Computed values

Q: What does PBEsol on HSE06 geometries give for Al on Zr's site next to W on Hf's site in HfZrO4 (Pc) (polar orthorhombic phase, Hf and Zr in alternate (001) planes, charge -3, spin 1, about C1 symmetry, nucleus: Zr with 7 O at 2.06 to 2.45 Å and 1 W at 2.77 Å, 2.77 Å from the atom with the most spin) (remark: not checked against measurements)?
A: The quadrupole coupling eQVzz/h of ⁹¹Zr is 30.7 MHz.